Calculated properties

Calculations on the oxidative addition of NH3 to Rh(acac)(CO) to form RhH(acac)(NH2)(CO) in the gas phase (acac: acetylacetonate) with ωB97M-V//ωB97X-D3(BJ) (remark: this method missed its lab check on activation energies) yield an activation enthalpy at 298 K (from separated reactants, singlet path) of 1.9 kJ/mol.
With DFT-PBEsol, we obtain for the band of the O-H stretch of OH bonded to two Al (the lower in wavenumber of 2 such; 2 modes per cell) at the reacting site before the step O-H* + Hf(MeCp)2Me(OMe) → O-Hf(MeCp)2(OMe)* + CH4 on hydroxylated α-Al2O3(0001), with 15.3 bridging OH per nm² (1.4 nm² cell) a mean length of the stretching bonds of 0.973 Å.
Calculations on CH3CCH3 adsorbed on Co/Si-terminated CoSi(100) with rev-vdW-DF2 yield a net Bader charge on the adsorbate of -0.74 e, a work function change on adsorption (one adsorbate per 1.17 nm²) of -0.47 eV and a highest harmonic wavenumber of the adsorbate of 3012 cm-1.
With RPBE-D3//r2SCAN+rVV10, we obtain for AlCl3 adsorbed on fluorinated anatase TiO2(101), with 5.2 terminal F and 5.2 bridging F per nm² (coverage 0.86 per nm², intact) (remark: not checked against measurements; counts from the monomer, though the vapour can be largely dimers) an adsorption energy (negative if bound) of -0.77 eV.
With rev-vdW-DF2, we obtain for the formation of Al(N(CH3)3)* and H* from AlH(N(CH3)3)* on the (110) face of tungsten (remark: this method puts whole depositions too far uphill) a reaction energy (each species adsorbed separately) of -0.19 eV.
With a collision-limit estimate on ωB97M-V//PBE0-D3(BJ), we obtain for the gas-phase reaction ZnMe(acac) → Zn(acac) + Me (acac: acetylacetonato) (remark: not checked against measurements) a log10 of an upper bound on the high-pressure rate constant in s⁻¹ (200 °C) of -17.0, a log10 of an upper bound on the high-pressure rate constant in s⁻¹ (300 °C) of -10.9 and a log10 of an upper bound on the high-pressure rate constant in s⁻¹ (400 °C) of -6.7.
With PBE0-D3(BJ)//ωB97X-D3(BJ), we obtain for gas-phase dissociative electron capture by [GaCl3(py)] producing Cl⁻ and neutral [GaCl2(py)] (py: pyridine) (remark: not checked against measurements) a thermochemical threshold energy at 0 K of 0.91 eV.
Calculations on the hydrogen interstitial in cubic Y2O3 (space group No. 206) (charge -1) with DFT-r2SCAN yield a Bader charge of Y (mean over 4 atoms 2.3 Å from the defect's centre) of 2.19 e, a Bader charge of O (mean over 3 atoms 2.5 Å from the defect's centre) of -1.45 e, a Bader charge of O (mean over 3 atoms 2.6 Å from the defect's centre) of -1.45 e, a Bader charge of O (mean over 3 atoms 3.7 Å from the defect's centre) of -1.47 e, a Bader charge of O (mean over 2 atoms 4.1 Å from the defect's centre) of -1.47 e and a Bader charge of Y (mean over 3 atoms 4.4 Å from the defect's centre) of 2.20 e.